DFT results

compound, symmetry, case, theory, remark, result
fcc titanium, -, -, TPSS, -, mean density of states in a window of roughly ±0.2 eV centred on EF 1.680 states/eV per atom; mean Fermi speed 3.344 10⁵ m/s
FeNiB2, Pmc21, +2.25% shear strain between [001] and [010], PBEsol, doubtful, mean density of states in a window of roughly ±0.2 eV centred on EF 0.229 states/eV per atom
rhombohedral TaNbC2, "R-3m, No. 166", -1.5% uniaxial deformation along [1-100], r²SCAN, -, mean density of states in a window of roughly ±0.2 eV centred on EF 0.318 states/eV per atom; mean Fermi speed 7.892 10⁵ m/s
orthorhombic PtIrSi2, "Pmn21, No. 31", +2% biaxial strain parallel to (001), r²SCAN, -, mean density of states in a window of roughly ±0.2 eV centred on EF 0.127 states/eV per atom